[SCAN] Ti3VC2N2 [No. 99]: near-Fermi-level density of states (DOS, window half-width ≈ 0.2 eV) = 0.347 states/eV per atom
[DFT (LDA)] Zr2Bi [No. 139], in the Ti2Bi lattice: near-Fermi-level density of states (DOS, window half-width ≈ 0.2 eV) = 0.828 states/eV per atom
[DFT-r2SCAN] ZrHf2W [P4/mmm], on the lattice of ZrTi2W: near-Fermi-level density of states (DOS, window half-width ≈ 0.2 eV) = 1.227 states/eV per atom, mean magnitude of the group velocity on the Fermi surface = 4.436 10⁵ m/s, ħω_p (directional average) = 6.618 eV, ωp (basal plane) = 7.193 eV, c-axis unscreened plasma energy = 5.282 eV, direction-averaged resistivity scaling figure of merit (ρ0λ) = 5.723 10⁻¹⁶ Ω m²
[rMS-RPBEl] CsAgC2 [No. 123] (remark: doubtful): directional harmonic mean hole mass ⟨1/mh*⟩⁻¹ = 1.039 m₀